| formula | symmetry | functional | reflectivity at 450 nm [%] | reflectivity at 550 nm [%] | reflectivity at 633 nm [%] | reflectivity at 650 nm [%] |
|---|---|---|---|---|---|---|
| Sr2RhPd4Sn3 | P-4m2 | DFT-r2SCAN | 47 | 58 | 63 | 63 |
| Hf2PtAu6 | C2/m, No. 12 | DFT-r2SCAN | 49 | 50 | 52 | 52 |
| Eu4As2O | I4/mmm, No. 139 | r2SCAN+rVV10 | 31 | 26 | 24 | 24 |
| Fe2NiPdN | P4/mmm | DFT-r2SCAN | 48 | 49 | 51 | 52 |
| ZrPtCuIn | F-43m, No. 216 | DFT-r2SCAN | 45 | 44 | 49 | 53 |
| Sc2Au2Zn | P4/mbm, No. 127 | DFT-r2SCAN | 50 | 55 | 54 | 55 |
| BaCaMg10 | Pmmm, No. 47 | DFT-r2SCAN | 74 | 75 | 75 | 76 |
| Sr2CoAsN | P4/mmm, No. 123 | DFT-r2SCAN | 39 | 33 | 30 | 29 |
| Zr5Al2Te2 | Cmce, No. 64 | DFT-r2SCAN | 42 | 46 | 49 | 49 |
| La3Ir2Si4 | C2/m, No. 12 | DFT-r2SCAN | 46 | 42 | 45 | 47 |
| Li2Pd | P6/mmm, No. 191 | DFT-r2SCAN | 61 | 62 | 56 | 56 |
| RhZnIn | P-62m, No. 189 | DFT-r2SCAN | 53 | 57 | 59 | 59 |